Computed values

At the RPBE//rev-vdW-DF2 level, SiH2OCH(CH3)2* on Si/Ti-terminated Ti5Si3(0001) (remark: the same calculation in rev-vdW-DF2 missed its lab check; the program warned about an electronic state) shows an E_f (vs. CH4(g), H2O(g), SiH4(g), H2(g)) of 0.60 eV. According to RPBE//rev-vdW-DF2, cyclo[C(CHCH2)CCHCHCH] adsorbate on the Al-terminated (100) surface of NiAl (remark: the same calculation in rev-vdW-DF2 missed its lab check) has a formation energy ΔE_f with respect to gaseous CH4 and H2 of 7.94 eV. At the HSE06 level, O at an interstitial site near the interface between (11-20)-oriented 4H-SiC and its SiO2 overlayer (1.7 Å into the 4H-SiC from interface 2, bonded to 3 Si at charge +2, bonded to 1 C + 1 Si at charge -2, Fermi level at the VBM of 4H-SiC, against O2 molecules) (remark: one site in one model; includes a wider rearrangement of the stack; not checked against measurements) shows a formation energy of the -1 charge state of 1.73 eV and a formation energy of the -2 charge state of 4.70 eV. According to r2SCAN, Al substituting for In near the a-Al2O3/a-In3GaZn2O8 interface (0.7 Å into the amorphous In3GaZn2O8 from interface 1, at a site bonded to 5 O, Fermi level at the VBM of amorphous In3GaZn2O8, against fcc Al and tetragonal In) (remark: one site in one model; not checked against measurements) has a formation energy of the 0 charge state of -3.46 eV. According to RPBE//rev-vdW-DF2, Al(CH3)Cp adsorbed on Al/Ru-terminated RuAl(110) (remark: the same calculation in rev-vdW-DF2 missed its lab check; an adsorbate's ring lies on the surface, and has nearly left its metal; some starts fell apart, so it may be short-lived) has a formation energy relative to Al(s), CH4(g) and H2(g) of 5.87 eV. At the r2SCAN level, H_i close to the Ge(001)–GeO2 boundary (interface 2, depth 1.9 Å (a-GeO2), coordinated by 1 O at charge +1 and by 1 Ge at charge -1, E_F = Ge VBM, H2 reference molecules) (remark: one site in one model; its rebonding leaves an atom further out short of a bond; not checked against measurements) shows a formation energy of the -1 charge state of 1.00 eV. According to RPBE//rev-vdW-DF2, BH adsorbed on the Ir (100) facet (remark: the same calculation in rev-vdW-DF2 missed its lab check) has a formation energy ΔE_f with respect to gaseous BH3 and H2 of -2.34 eV. According to RPBE//rev-vdW-DF2, Co(PF3)4 on Co/Si-terminated CoSi(100) in the presence of preadsorbed phosphorus (5.1 × 10¹⁴ atoms/cm²) (supercell area of 1.56 nm²) (remark: the same calculation in rev-vdW-DF2 missed its lab check on clean surfaces; the surface itself rearranges) has a formation energy w.r.t. Co(s) + HF(g) + PH3(g) + H2(g) of -4.19 eV.